According to RPBE on rescaled r2SCAN geometries, (111) cleavage with Cr replacing Cu atoms at the fracture plane in copper (Cu) in Fm3̄m (4.52 Cr per nm² or 1 per 4 primitive cells of the plane, neutral cell, cut between atomic planes 2.06 Å apart) (remark: the same calculation in r2SCAN missed its lab check) has a change in the relaxed work of separation per Cr atom (its segregation energy from the crystal to the new surface, negative if it embrittles) of 0.11 eV and a relative change in the relaxed work of separation (from the pure crystal's) of 3.3 %.